DFT results

| Compound | Symmetry | Case | Method | Remark | Result |
|---|---|---|---|---|---|
| Y8C2SeS3 | C2/m, monoclinic | - | OFR2 | - | DOS within ~0.4 eV of EF 0.522 states/eV per atom |
| (110)-oriented BaSr3Pd surface | Cmc21, orthorhombic | thickness t = 22.2 Å | WC | doubtful: it includes the strain energy of another functional's geometry | surface formation energy 0.71 J m-2 |
| Ba2MgCu2 | P4/mbm, tetragonal | Mn substitutional on Cu, 12.5% Mn doping | HSE | - | DOS within ~0.4 eV of EF 0.640 states/eV per atom; degree of spin polarisation around EF -2.62 %; total magnetization of the cell 4.805 μ_B; maximum spin magnetic moment on a single atom 4.676 μ_B |
| Ir4Ni | I4/m, tetragonal | - | GGA-PBEsol | - | average volume per atom 13.4 A^3/atom |
| MnCo8 | I4/mmm | (001) surface, 5.2 Å film | r²SCAN | - | surface formation energy 2.42 J m-2 |
| (100)-oriented SrInP surface | Pnma, orthorhombic | thickness t = 14.8 Å | r²SCAN | - | DOS within ~0.2 eV of EF 0.393 states/eV per atom |
| Pd6SnSb2 | P-62m | neutral Sb-on-Pd antisite (12-fold site), 27-atom cell | DFT-LDA | - | DOS within ~0.4 eV of EF 0.395 states/eV per atom |
| (110)-oriented Cs2AgIrCl6 surface | Fm-3m, cubic | thickness t = 10.7 Å | r²SCAN | - | CBM depth below vacuum 5.18 eV |
| ZrSSe | Pnma | (010) surface, 7.7 Å film | r²SCAN | - | surface formation energy 0.74 J m-2 |
| (110)-oriented Fe2CuAl3 surface | P4/mmm, tetragonal | thickness t = 4.1 Å | GGA-PBEsol | - | electron work function 4.58 eV |
| SrPbCa2Zn2S6 | Amm2 | - | WC | doubtful | hole conductivity effective mass (directional harmonic mean) 1.708 m_e |
| Fe7Al2 | P-3m1, trigonal | neutral Fe vacancy (next to 4 Al and 10 Fe), 36-atom supercell | GGA-PBEsol | - | average outward breathing displacement of the defect's nearest neighbours -0.021 angstrom; maximum host-atom displacement 0.279 angstrom |
| Ti2CoCu | Fm-3m | (110) surface, 4.2 Å film | EAM (force field) | - | surface formation energy 1.66 J m-2 |
| (101)-oriented Sr2Cu surface | I4/mcm, tetragonal | thickness t = 5.1 Å | HSEsol | doubtful: it includes the strain energy of another functional's geometry | surface formation energy 0.41 J m-2 |
| In5GaSe4S2 | P3m1, trigonal | P substitutional on S (site 2 of 2), 1/6 substitution | r2SCAN+D4 | - | total magnetization of the cell 1 μ_B; maximum spin magnetic moment on a single atom 0.323 μ_B |
| Pb2Sn4Zn2SeS7 | P1, triclinic | - | HSE | - | theoretical band-gap energy 1.20 eV |